First-principles data

| compound | space group | system | method | result | experiment |
|---|---|---|---|---|---|
| β-beryllium oxide | - | (001) facet, 9.4 Å thick film | Tersoff (force field) | surface energy 1.57 J/m2 | - |
| Nb-W compound Nb$_{3}$W | Fm$\bar{3}$m, no. 225 | - | PBE | mass density 11.02 g cm⁻³; average nearest-neighbor distance 2.829 Å; lattice parameter along the a axis 6.533 Å; mean interatomic distance between niobium and its 8 nearest neighbouring atoms 2.829 Å; mean interatomic distance between tungsten and its 8 nearest neighbouring atoms 2.829 Å | - |
| NaCl-type strontium sulfide | - | - | r2SCAN | lattice parameter along the a axis 6.043 Å | a = 6.008 Å (NaCl type) |
| ZnAl2Se4 | I-4 | Cd substituting for Al (site 1 of 2), 1 in 10 | PBE | lattice parameter along the a axis 5.611 Å; lattice constant c 11.15 Å; mean dopant-site bond length (CN = 4) 2.646 Å; change in average atomic volume 0.832 % | - |
| AlIn$_{3}$Sb$_{4}$ (aluminum indium antimonide) | P$\bar{4}$3m, no. 215 | - | MS2 | formation energy per atom -0.11 eV per atom | - |
| rutile chromium dioxide | - | (100) facet, 6.7 Å thick film | vdW-DF-cx | E$_{vac}$ − E$_{F}$ 6.01 eV | - |
| Fe-Ni compound Fe$_{4}$Ni | - | film, in (001) orientation,, thickness ~7 Å, W replacing the outermost Fe atoms | PBE | magnetic moment 0.88 Bohr magnetons per atom | - |
| Ag-Mg-Zn compound Ag$_{2}$Mg$_{3}$Zn | P6$_{3}$/mmc, no. 194 | - | PBEsol | formation energy per atom 0.05 eV per atom | - |